Computed values

Ga$_3$V$_3$N$_8$ (P$\bar{6}$), uniaxially strained by +3% along [0001]
functional: AM05
theoretical smallest direct gap: 0.623 eV

ordered Ge$_{0.25}$Si$_{0.75}$O$_2$ (Cmmm)
functional: LDA
theoretical smallest direct gap: 3.806 eV

WSeTe (P3m1)
functional: HSE06
theoretical smallest direct gap: 1.096 eV

InGaTe2 (R3m)
functional: HSEsol
theoretical smallest direct gap: 0.569 eV

lithium indium oxide (R$\bar{3}$m)
functional: HSE06@PBE
theoretical smallest direct gap: 4.004 eV

ordered InSe$_{0.5}$S$_{0.5}$, 2D sheet
functional: PBE
theoretical smallest direct gap: 1.572 eV

CdHfSi$_2$O$_7$ (C2)
functional: HSE06@PBE
theoretical smallest direct gap: 5.648 eV

ordered Hg$_{0.2}$Zn$_{0.8}$Se$_{0.8}$Te$_{0.2}$ (Imm2)
functional: HSE06
theoretical smallest direct gap: 1.308 eV

LaY3O6 (R3), -1.5% biaxial strain in the (0001) plane
functional: r2SCAN
theoretical smallest direct gap: 5.274 eV

rocksalt cesium hydride
functional: GW (G0W0@PBE)
theoretical smallest direct gap: 4.171 eV
lab value: band gap 4.4 eV (at zero pressure)

In3GaN4 (P3m1)
functional: SCAN
remark: doubtful: the gap is so narrow that the bands may be crossed or inverted
theoretical smallest direct gap: 0.082 eV

TaNbO5 (Pm), at 1.5 GPa
functional: HSE06@PBE
theoretical smallest direct gap: 4.321 eV

strontium cerate (P3m1), (0001)-plane biaxial strain: -1.5%
functional: PBE
theoretical smallest direct gap: 1.974 eV

Cs$_3$PBr$_6$ (Fm$\bar{3}$m)
functional: B3LYP
theoretical smallest direct gap: 3.767 eV

wurtzite cadmium selenide, (0001)-plane biaxial strain: -0.8%
functional: GLLB-SC
theoretical smallest direct gap: 1.500 eV
lab value: unstrained CdSe (hexagonal, P63mc): band gap 1.8 eV

ordered Sn$_{0.5}$Si$_{0.5}$O$_2$ (P2$_1$), uniaxially strained by +3.6% along [100]
functional: HSE06@PBE
theoretical smallest direct gap: 4.457 eV

BaHfGe$_2$O$_7$ (Imma)
functional: PBE0
theoretical smallest direct gap: 4.657 eV

ordered CdS$_{0.5}$Te$_{0.5}$ (P$\bar{4}$m2)
functional: HSE06@PBE
theoretical smallest direct gap: 1.165 eV

Y$_2$PbSnO$_6$ (R32)
functional: HSE06
theoretical smallest direct gap: 2.271 eV

GeSi2O6 (C222), at 6 GPa
functional: r2SCANh
theoretical smallest direct gap: 6.149 eV

PbZrO3 (I4/mcm)
functional: WC
theoretical smallest direct gap: 2.233 eV

lutetium phosphate (I4$_1$/amd), at the lattice parameters of LaPO$_4$
functional: PBE0+D3(BJ)-ATM
theoretical smallest direct gap: 6.963 eV

ordered Sc$_{0.4}$Ga$_{0.2}$Al$_{0.4}$N (C2/m), at the lattice parameters of Sc$_2$InAl$_2$N$_5$
functional: mBJ
theoretical smallest direct gap: 2.411 eV

InGaSSe (R3m), +3% uniaxial strain along [11-20]
functional: GW (G0W0@PBEsol)
theoretical smallest direct gap: 1.397 eV